Calculated properties

With r2SCAN meta-GGA, we obtain for CuV2S4 (Fd-3m) a real dielectric function ε_1(633 nm) of 8.9 and an imaginary relative permittivity (2nk) at 633 nm of 6.3.

Calculations on AgCsSiF6 (P312, trigonal) with r2SCAN meta-GGA yield a m_e* in the ab plane of 0.66 m_0 and an electron effective mass m_e* along the c direction of 0.80 m_0.

Calculations on CH5NTeZn (Pbca, orthorhombic) with r2SCAN+rVV10 yield a C 2p PDOS per atom integrated over occupied states of 3.1, an occupied C 2p band centre relative to the VBM of -6.27 eV, a Te 5s PDOS per atom integrated over occupied states of 1.9, an occupied Te 5s band centre relative to the VBM of -10.22 eV, a Te 5p PDOS per atom integrated over occupied states of 5.1 and an occupied Te 5p band centre relative to the VBM of -1.35 eV.

With r2SCAN meta-GGA, we obtain for cesium sodium gallium fluoride (CsNa2GaF6) (R3, rhombohedral) a Cs 5p PDOS per atom integrated over occupied states of 5.9, an occupied Cs 5p band centre relative to the VBM of -4.39 eV, a Ga 4s PDOS per atom integrated over occupied states of 0.4, an occupied Ga 4s band centre relative to the VBM of -4.33 eV, a Ga 4p PDOS per atom integrated over occupied states of 0.6 and an occupied Ga 4p band centre relative to the VBM of -2.46 eV.

Calculations on the Ni-In-Sn compound Ni2InSn2 (Pmmn, orthorhombic) with r2SCAN meta-GGA yield an absorption cross section per unit volume of a small sphere in water from 400 to 700 nm of 17 μm²/μm³ and an absorption cross section per unit volume of a small sphere in water from 700 to 1350 nm of 4.2 μm²/μm³.

With r2SCAN meta-GGA, we obtain for the Mg-Ru-Pd-Sn compound Mg3RuPd2Sn3 (P-62m, hexagonal) a DOS at the Fermi level of 0.38 per eV per atom.

Calculations on BaSrAgAu (Amm2) with r2SCAN meta-GGA yield an ε″ (interband, 0.5 eV) of 37, an ε″ (interband, 0.75 eV) of 35, an ε″ (interband, 1 eV) of 22, an ε″ (interband, 1.25 eV) of 18, an ε″ (interband, 1.5 eV) of 14 and an ε″ (interband, 2 eV) of 7.6.

Calculations on the Sr-Cu-Zn-Ga compound Sr2CuZnGa2 (Ibam, orthorhombic) with r2SCAN meta-GGA yield a NN Cu–Ga separation of 2.54 Å, a NN Zn–Ga separation of 2.62 Å and a NN Sr–Zn separation of 3.21 Å.

Calculations on SrTeO3 (R-3, rhombohedral) with HSE06 hybrid DFT yield a computed E_gap of 4.72 eV.

Calculations on CsCl-type PuAs with r2SCAN meta-GGA yield a ⟨q_Bader⟩(Pu) of 1.31 e and a ⟨q_Bader⟩(As) of -1.31 e.

With r2SCAN meta-GGA, we obtain for strontium hafnium tantalum oxide (Sr2HfTaO6) (Fm-3m, cubic) a R(450 nm) of 5 %, a R(550 nm) of 1 %, a R(633 nm) of 14 % and a R(650 nm) of 15 %.

Calculations on samarium nickel germanide (SmNiGe2) (Cmcm, orthorhombic) with r2SCAN meta-GGA yield an unscreened Drude ħω_p of 4.53 eV, a lowest principal unscreened plasma frequency of 3.52 eV, an energy of the lowest plasmon mode of 16.16 eV, a solar energy absorption of an opaque layer of 45 %, a visible light transmittance of a 10 nm film of 28 % and a spectral width of the hyperbolic regime of 0.00 eV.

Calculations on the Mn-Ni-Pd-Pt compound MnNiPdPt (Pmmm, orthorhombic) with r2SCAN meta-GGA yield an E_form of -0.37 eV atom⁻¹.

With r2SCAN+rVV10, we obtain for AuTl2AsS4 (P21/m, monoclinic) a ⟨q_Bader⟩(Tl) of 0.66 e, a ⟨q_Bader⟩(Au) of 0.11 e, a ⟨q_Bader⟩(As) of 1.14 e and a ⟨q_Bader⟩(S) of -0.64 e.

Calculations on potassium cadmium scandium bromide (KCdScBr6) (P-31c, trigonal) with r2SCAN+rVV10 yield an average volume of potassium atoms by Bader partitioning of 22.0 Å^3, an average volume of cadmium atoms by Bader partitioning of 16.9 Å^3, an average volume of scandium atoms by Bader partitioning of 10.4 Å^3 and an average volume of bromine atoms by Bader partitioning of 40.0 Å^3.

With r2SCAN meta-GGA, we obtain for CaPt5As2 (Immm) a ρλ product along the least favorable axis of 27.0 ×10⁻¹⁶ Ω m².

Calculations on thallium tantalum chloride (Tl6TaCl12) (R-3, rhombohedral) with r2SCAN+rVV10 yield an average volume of thallium atoms by Bader partitioning of 30.9 Å^3, an average volume of tantalum atoms by Bader partitioning of 10.9 Å^3 and an average volume of chlorine atoms by Bader partitioning of 31.3 Å^3.

With r2SCAN+U, we obtain for europium manganese oxide (EuMn7O12) (Im-3, cubic) an average volume of europium atoms by Bader partitioning of 14.6 Å^3, an average volume of manganese atoms by Bader partitioning of 8.1 Å^3 and an average volume of oxygen atoms by Bader partitioning of 11.3 Å^3.

Calculations on barium lanthanum germanide (BaLaGe2) (Cmcm, orthorhombic) with r2SCAN meta-GGA yield a net magnetic moment μ of 0.00 Bohr magnetons per atom.

With r2SCAN meta-GGA, we obtain for yttrium iron boride (Y3Fe7B2) (R-3m, rhombohedral) a DOS at the Fermi level of 0.32 per eV per atom.

With r2SCAN meta-GGA, we obtain for CmTc2O8 (Fm-3m, cubic) a Cm spin moment magnitude (with SOC) of 6.28 Bohr magnetons and a total spin magnetic moment with spin-orbit coupling of 6.31 μB per formula unit.

Calculations on Na7O2Br3 (I4/mmm, tetragonal) with r2SCAN meta-GGA yield an average volume of sodium atoms by Bader partitioning of 9.5 Å^3, an average volume of oxygen atoms by Bader partitioning of 21.4 Å^3 and an average volume of bromine atoms by Bader partitioning of 44.5 Å^3.

With r2SCAN meta-GGA, we obtain for the Hf-Ga-Al compound Hf2Ga2Al3 (C2/m, monoclinic) an average volume of hafnium atoms by Bader partitioning of 16.0 Å^3, an average volume of gallium atoms by Bader partitioning of 21.8 Å^3 and an average volume of aluminum atoms by Bader partitioning of 14.6 Å^3.

Calculations on MnP4O12 (C2/c) with r2SCAN+U yield an average volume per atom of 11.8 Å³ per atom.

Calculations on AgAu5 (Amm2) with r2SCAN meta-GGA yield a shortest Ag–Ag bond length of 2.88 Å and a shortest Au–Au bond length of 2.88 Å.

With r2SCAN meta-GGA, we obtain for Ca3La2N4 (C2/m) a ratio of bulk modulus to shear modulus of 1.80, a compressional wave velocity of 4.63 km/s, a transverse speed of sound of 2.62 km/s, a mean sound speed of 2.91 km/s, a Debye temp. of 326 K and a minimum lattice thermal conductivity κ_min of 0.77 W/m·K.

Calculations on nickel gold scandium oxide (NiAu2ScO6) (C2/c, monoclinic) with r2SCAN+U yield an O 2p PDOS per atom integrated over occupied states of 4.9 and an E_F-referenced center of mass of the occupied O 2p partial DOS of -3.13 eV.

With r2SCAN meta-GGA, we obtain for TaMgTeO6 (P-31c, trigonal) a Ta 5d PDOS per atom integrated over occupied states of 2.3, an E_F-referenced center of mass of the occupied Ta 5d partial DOS of -5.70 eV, a Te 5s PDOS per atom integrated over occupied states of 1.2, an E_F-referenced center of mass of the occupied Te 5s partial DOS of -9.36 eV, a Te 5p PDOS per atom integrated over occupied states of 1.4 and an E_F-referenced center of mass of the occupied Te 5p partial DOS of -7.34 eV.

Calculations on Rh2UB2C (I4/mmm, tetragonal) with r2SCAN meta-GGA yield a real dielectric function ε_1(633 nm) of 1.9 and an imaginary relative permittivity (2nk) at 633 nm of 26.

Calculations on the Sc-Pt-Sn compound ScPt2Sn (Cmcm, orthorhombic) with r2SCAN meta-GGA yield an intraband plasma frequency of 3.97 eV, a Fermi velocity v_F (rms) of 6.02 ×10⁵ m/s, a product of electrical resistivity ρ and carrier mean free path λ of 20.2 ×10⁻¹⁶ Ω m², a plasma frequency along the direction where it is lowest of 2.97 eV, a largest intraband plasma frequency of 4.82 eV and a figure of merit ρλ along the optimal transport axis of 13.2 ×10⁻¹⁶ Ω m².

Calculations on beryllium manganese selenide (Be4MnSe5) (I-4, tetragonal) with r2SCAN shifted to the HSE06 gap yield an absorption threshold for vertical transitions at α = 1 μm⁻¹ of 3.82 eV, a computed absorption onset relative to the band gap of 0.54 eV, an absorption threshold for vertical transitions at α = 10 μm⁻¹ of 4.90 eV, a coefficient of direct absorption for 589 nm light of 0.00 per μm and an ideal solar conversion efficiency of a 0.5 micron thick PV cell without phonon-assisted absorption of 0.2 %.

With r2SCAN meta-GGA, we obtain for scandium indium fluoride (ScIn3F6) (Fmmm, orthorhombic) an electron mass parallel to the a-axis of 0.18 m_0, an electron effective mass m_e* along the c direction of 1.1 m_0 and a m_e*[010] of 2.5 m_0.